Simulation summary

HSE run on K3PO3S (space group P21/m) finished: theoretical smallest direct gap = 5.27 eV, theoretical band gap with SOC = 5.24 eV
r²SCAN+rVV10 run on monoclinic C4H8Cl4N3O2P3 (space group Cc) finished: occupation n_2p per C atom = 3.0, centre of gravity of the occupied C 2p states with respect to the top of the valence band = -4.10 eV, occupation n_1s per H atom = 0.8, centre of gravity of the occupied H 1s states with respect to the top of the valence band = -4.61 eV, occupation n_3p per P atom = 1.5, centre of gravity of the occupied P 3p states with respect to the top of the valence band = -5.83 eV
r²SCAN shifted to the HSE06 gap run on elemental silicon (Si) finished: direct absorption coefficient at 589 nm = 0.00 per μm, photovoltaic efficiency limit of a 0.5 μm film from direct optical transitions = 0.5 %
r²SCAN run on orthorhombic LaNiSn3 (space group Cmmm) finished: formation enthalpy = -0.59 eV/atom
r²SCAN run on cubic CoRhZnSn (space group F-43m) finished: largest magnetic moment from the spin density integrated over an atomic sphere = 1.37 Bohr magnetons
HSE run on rhombohedral CuCoO3 (space group R-3) finished: theoretical smallest direct gap = 2.31 eV
r²SCAN shifted to the HSE06 gap run on orthorhombic Cs2PuO3 (space group Cmc2_1) finished: refractive index n along [100] at λ = 589 nm = 1.81, real part of the refractive index for E ∥ b at 589 nm = 1.90, refractive index at 589 nm for light polarized along c = 1.93
r²SCAN+rVV10 shifted to the HSE06 gap run on monoclinic SbBO3 (space group P2_1/c) finished: threshold energy for direct absorption of 1 per micrometer = 5.10 eV, theoretical optical absorption onset relative to Eg = 0.75 eV, threshold energy for direct absorption of 10 per micrometer = 5.44 eV, direct absorption coefficient at 589 nm = 0.00 per μm, photovoltaic efficiency limit of a 0.5 μm film from direct optical transitions = 0.0 %